Computed values

HSE06 gives LaTaN₂O (space group Pmc2₁) a formation energy of -2.08 eV per atom.
HSE06+BSE gives TlSbF₆ (space group R3̄m) (sheared by +3% between the [11̄00] and [112̄0] axes) a lowest direct exciton binding energy of 2.066 eV, a photon energy of the first optically allowed exciton resonance of 4.175 eV and a refractive index at λ = 589 nm from the Bethe–Salpeter equation of 1.745.